First-principles data

crystal & space group & system & theory & result \\
\hline
Ni$_2$AuSe$_4$ & No. 2 & - & r2SCAN & quadrupole coupling size (Au) 370 MHz; highest NQR line (Au) 188 MHz \\
potassium pyruvate & No. 14 & conduction electrons & r2SCAN + SOC & Seebeck coefficient at 300 K (doping 1e+18 per cm³) -651 μV/K; Seebeck coefficient at 300 K (doping 1e+19 per cm³) -452 μV/K; Seebeck coefficient at 300 K (doping 1e+20 per cm³) -254 μV/K; Seebeck coefficient at 300 K (doping 1e+21 per cm³) -73 μV/K \\
Ba$_4$Mn$_3$TiO$_{12}$ & No. 166 & - & r2SCAN & mean field temperature 183 K \\
cubic carbon (100)/tetragonal copper zinc germanium selenide (001) & - & - & r2SCAN+rVV10 & interface dipole 0.26 eV \\